PBE+D3(BJ) gives neutral antisite gallium on the sulfur sublattice in hexagonal gallium(II) sulfide (32-atom cell) a mean outward relaxation of the nearest neighbours around the defect of 0.038 Å and a maximum host-atom displacement Δr_max of 0.097 Å.

r2SCAN+SOC gives a neutral thallium self-interstitial in PtTl2 in I4/mcm, no. 140 (24-atom cell, Tl-rich) (remark: doubtful: it includes the strain energy of another functional's geometry) an E_f of 2.03 eV.

GGA-PBEsol predicts that Ti4NbRu5 (101) in P4/m, no. 83 (11.2 Å film) has a workfunction of 3.83 eV.

GGA-PBEsol gives SnGeSeS3 in P1, no. 1 an enthalpy of formation of -0.32 eV per atom.